Calculated properties

α-cristobalite SiO2(101) surface with 4.9 single silanol groups per nm², band of the O-H stretch of OH bonded to Si (the lower in wavenumber of 2 such; one mode per cell) at the reacting site after the step Zn-O-H* + HfCl4 → Zn-O-HfCl3* + HCl (earlier: ZnMe2 binds at O-H and loses Me as CH4, then H2O replaces the grafted group's Me with OH, releasing CH4), cell area 1.6 nm²
functional: rev-vdW-DF2
remark: not checked against measurements; the product may have lower forms
IR intensity per cell with the field normal to the surface: 56 km/mol